Calculated properties

Calculations on Ru3W (I4/mmm) with r2SCAN meta-GGA yield a states at the Fermi level per eV per atom of its element (W 5d) of 0.41 and a states at the Fermi level per eV per atom of its element (Ru 4d) of 0.80.
With r2SCAN meta-GGA, we obtain for Zn5AgPd (Imma) an absorption of a small sphere in water (400 to 700 nm) of 17 μm²/μm³ and an absorption of a small sphere in water (700 to 1350 nm) of 3.7 μm²/μm³.
With r2SCAN meta-GGA, we obtain for K3PO4 (Pnma) an electron mass (along c) of 0.54 m_e, an electron mass (along a) of 0.58 m_e and an electron mass (along b) of 0.59 m_e.
With r2SCAN+rVV10, we obtain for RuTlKBr6 (P-31c) a mean Bader basin volume (K) of 21.7 Å³, a mean Bader basin volume (Tl) of 23.0 Å³, a mean Bader basin volume (Ru) of 14.9 Å³ and a mean Bader basin volume (Br) of 37.3 Å³.
Calculations on Cu2Pt7Ba3 (R-3m) with r2SCAN meta-GGA yield a states at the Fermi level of 0.38 per eV per atom.
With r2SCAN meta-GGA, we obtain for ScK3Ge2O7 (P6_3/mmc) a nearest neighbours (Ge–O) of 1.74 Å, a nearest neighbours (Sc–O) of 2.11 Å and a nearest neighbours (K–O) of 2.84 Å.
With r2SCAN+U+rVV10, we obtain for KFeAuI5 (C2/c) an energy above hull of 88 meV/atom, a density of 4.81 g/cm³ and a formation energy with spin-orbit coupling of -0.510 eV/atom.
Calculations on ZrCuAg2 (Pmm2) with r2SCAN meta-GGA yield a volume of 17.2 Å³ per atom.
Calculations on Co6FeGe (P-6m2) with r2SCAN meta-GGA yield a mean Bader basin volume (Fe) of 10.6 Å³, a mean Bader basin volume (Co) of 10.9 Å³ and a mean Bader basin volume (Ge) of 13.1 Å³.
Calculations on K3AgMg2F9 (C2/m) with HSE06 hybrid DFT yield a calculated least direct gap of 2.56 eV.
With r2SCAN meta-GGA, we obtain for GaInCa (P6_3mc) an absorption of a small sphere in water (400 to 700 nm) of 9.3 μm²/μm³ and an absorption of a small sphere in water (700 to 1350 nm) of 1.4 μm²/μm³.
With r2SCAN meta-GGA, we obtain for Ca2OBrF (C2/m) a volume of 19.6 Å³ per atom.